SiO2(101) (α-cristobalite, 4.9 single silanols/nm²), band of the Hf-Cl stretch of Cl bonded to Hf (one mode per cell) at the reacting site after the step O-HfCl3* + H2O → O-HfCl2(OH)* + HCl (earlier: HfCl4 binds at O-H and loses Cl as HCl), supercell cross-section 1.6 nm² / r²SCAN+rVV10 (remark: the product may have lower forms) / average interatomic distance in the bonds that stretch: 2.338 Å / Cartesian force constant of the bonded pair projected onto the bond axis: 13.3 eV/Å²
clean, 2×1-reconstructed (001) face of silicon, band of the antisymmetric Si-H stretch of SiH2 bonded to two Ge (one mode per cell) at the reacting site after the step SiH2(g) → SiH2* (at neighbouring atoms of two dimers in one row (bare Ge and bare Ge)), supercell cross-section 2.4 nm² / r²SCAN+rVV10 (remark: the product may have lower forms) / average interatomic distance in the bonds that stretch: 1.490 Å / Cartesian force constant of the bonded pair projected onto the bond axis: 16.4 eV/Å²